Computed values

Task: estimate the PBE0-D3(BJ)/SMD//B3LYP-D4 result for the aqueous cleavage of the Si-O bond of Si(CH3)2-O in the ring Si(CH3)2O(SiH2O)2 (a cluster model of a low-k organosilicate) by HF (3 further explicit waters, etchant at 1 mol/L, associative path) (remark: this method missed its lab check; the change with temperature is unreliable).
Answer: log10 of the per-bond transition state theory rate in s⁻¹ at 80 °C in 1 M etchant -2.3

Task: estimate the r2SCAN ΔSCF on HSE06 geometries result for an O atom (bonded to 2 Si at 1.60 to 1.66 Å with an angle of 150°; 3.7 Å from the defect's centre; 0.9 Å into the amorphous SiO2 from the interface) at a Si dangling bond (backed by three Si, a centre of the Pb family) (charge -1; 0.3 Å into the Si from the interface) in a stack of SiO₂ layer on the (111) surface of silicon (remark: atoms' shifts narrowly missed their lab check; one small model of the interface).
Answer: O 1s binding energy shift with respect to the same atom without the defect -0.42 eV

Task: estimate the LDA on r2SCAN geometries result for the I1 stacking fault on (0001) in GaP [P63mc] (remark: not checked against measurements).
Answer: fault energy per unit area -26.7 mJ/m²

Q: What does r²SCAN give for a Ga atom (bonded to 4 O; 3.74 Å from the defect) at interstitial H (charge -1; as H on metal; nearest metals Zn at 1.7 Å, Zn at 1.7 Å, In at 2.6 Å, Ga at 3.3 Å and Zn at 3.3 Å) in InGaZnO₄ (amorphous) (remark: not checked against measurements; a learned potential made the glass; usually not the lowest form at this charge; without the cell's charged background, about 0.2 eV higher per unit of positive charge; with the core hole its sign may differ)?
A: The initial-state ΔBE(Ga 1s) vs. the Ga mean in the defect-free film is 0.00 eV and the initial-state gallium 1s core-electron binding energy minus that of the same atom without the defect is 0.03 eV.

Task: estimate the harmonic transition-state theory on RPBE//rev-vdW-DF2 result for the reaction CuCl* + H* → Cu* + HCl* on Cu(111) (remark: only an estimate, as no saddle converged).
Answer: log10 of the forward reaction rate per site in s⁻¹ at unit coverages and 200 °C 3.8, log10 of the forward reaction rate per site in s⁻¹ at unit coverages and 300 °C 5.7, log10 of the forward reaction rate per site in s⁻¹ at unit coverages and 400 °C 7.1 and log10 kb (s⁻¹ per site, unit coverages) at 300 °C 11.6

Task: estimate the RPBE//rev-vdW-DF2 result for Cp adsorbed on N/Ti-terminated TiN(100) (remark: the same calculation in rev-vdW-DF2 missed its lab check).
Answer: ΔE_form (ref. CH₄(g) and H₂(g)) 6.36 eV

Q: What does ωB97M-V//r2SCAN+rVV10 give for the reaction N-H* + Mo(NMe2)4 → N-Mo(NMe2)3* + HNMe2 (Mo(NMe2)4 = tetrakis(dimethylamido)molybdenum) on beta-Si₃N₄ (0001) with 6.0 OH and 6.0 NH groups per nm² (1.50 nm² cell) (remark: r2SCAN+rVV10 missed its lab check on barriers; a higher saddle may lie on the way; an unconfirmed saddle; its electronic state is in doubt; the slab has a lower form)?
A: The ΔE‡ (from the adsorbed state) is 1.24 eV and the ETS relative to the separated reactants is 0.37 eV.

Q: What does ωB97M-V//r2SCAN+rVV10 give for the reaction [C5H7O2]* + HfCp(NMe2)3 → NMe2* + [C5H7O2]Hf(C5H5)(NMe2)2* (HfCp(NMe2)3 = (cyclopentadienyl)tris(dimethylamido)hafnium) at a full inhibitor layer of acetylacetone (enol) (bound by Hacac + OH* → C5H7O2* + H2O; 3.3 per nm²), less one molecule per cell, on amorphous HfO2 with 6.7 OH per nm² (1.19 nm² cell) (remark: not checked against measurements; one patch of a glass that a learned potential made; other bonds change too)?
A: The energy of the adsorbed products relative to the separated reactants is -0.10 eV.

Task: estimate the CCSD(T)//ωB97X-D3(BJ) result for the gas-phase ion-pair dissociation e⁻ + TiHF → TiF⁺ + H⁻ + e⁻ (remark: not checked against measurements).
Answer: thermochemical reaction threshold ΔE(0 K) 9.10 eV

Task: estimate the HSE06-D3(BJ)//r2SCAN+rVV10 result for an inhibitor layer of aniline (bound by aniline → C6H6N* + H*, opening a bond of the surface) on Si(100)-(2×1), with one NH2 and one H on each dimer, and every NH2 on the same side of the row (1.18 nm² cell) (remark: r2SCAN+rVV10 missed its lab check on layers' densities and losses; this layer may not form).
Answer: saturation coverage θ_sat (filled until no sites remain or further molecules gain over 0.5 eV less than the first) 2.5 molecules per nm²

Q: What does rev-vdW-DF2 give for SiF₃ adsorbed on the Mo(110) surface precovered with 14.3 × 10^14 Si atoms/cm² (1.12 nm² cell) (remark: this method missed its lab check on clean surfaces)?
A: The formation energy relative to HF(g), SiH₄(g) and H₂(g) is -4.32 eV and the change in adsorption energy relative to the clean surface (positive = weaker binding) is 0.73 eV.

Task: estimate the PBEsol on rescaled r2SCAN geometries result for a free-standing 0.67 nm thick (110) film of W [Im-3m] (3 atomic layers, with 7 H atoms/nm² adsorbed in an ordered layer on the top face, 300 K, current along [001]) (remark: not checked against measurements).
Answer: width-normalized ballistic conductance at ΔEF = -0.2 eV 11.6 G₀/nm, width-normalized ballistic conductance at ΔEF = -0.1 eV 10.6 G₀/nm, width-normalized ballistic conductance at ΔEF = +0.1 eV 9.67 G₀/nm and width-normalized ballistic conductance at ΔEF = +0.2 eV 10.3 G₀/nm

Task: estimate the r2SCAN+rVV10 result for Pd_2 supported on the 0.25 ML (2×2) phase of hcp-bound O on Ru(0001) (lowest form found, unreacted with the surface) (remark: this method missed its lab check; the slab's magnetism may be an artefact; this method wrongly makes the bulk metal magnetic).
Answer: excess energy per atom relative to the bulk metal 0.71 eV

Task: estimate the r2SCAN+rVV10 result for a free-standing (011) film of 8 cation layers cut from polar orthorhombic (Pca21) ZrO2 (polar axis c, with 2 H2O taken up on each face and 1 × (H⁺ taken off on the positive face and H⁺ added on the negative face) per 38 Å² cell) (remark: not checked against measurements).
Answer: average cation Bader charge in cation layer 7 (counted from the positive polar surface) 2.68 e and average cation Bader charge in cation layer 8 (counted from the positive polar surface) 2.66 e

Q: What does harmonic transition-state theory on optB88-vdW//rev-vdW-DF2 give for the reaction Ni(EtCp)2* → Ni(cyclo[C(CHCH3)CHCHCHCH])(EtCp)* + H* on Ni/Si-terminated NiSi(111) (remark: the same calculation in rev-vdW-DF2 missed its lab check on barriers)?
A: The log10 of the rate constant of the forward reaction in s⁻¹ at 200 °C is 4.9, the log10 of the rate constant of the forward reaction in s⁻¹ at 300 °C is 6.5, the log10 of the rate constant of the forward reaction in s⁻¹ at 400 °C is 7.6, the log10 kb (s⁻¹ per site, unit coverages) at 300 °C is -6.5 and the log10 of the reaction probability per incident gas molecule at 300 °C is 0.0.

Q: What does HSE06-D3(BJ)//r2SCAN+rVV10 with a CCSD(T) cluster correction give for the reaction O-SiH(NMe2)2* + H → O-SiH(NMe2)* + HNMe2 (ligand's removal by a hydrogen atom; following O-H* + SiH(NMe2)3 → O-SiH(NMe2)2* + HNMe2; the grafted Si is bonded to one O of the surface) on hydroxylated α-cristobalite SiO₂(101) with 4.9 single silanols per nm² (1.63 nm² cell) (remark: not checked against measurements)?
A: The adsorption energy prior to reaction, negative for binding is 0.00 eV and the reaction energy from separated reactants to separated products is 0.36 eV.